First-principles data

1. Ti4O5 (#87): DFT-PBEsol average DOS within approximately ±0.2 eV of the Fermi level 0.450 states/eV per atom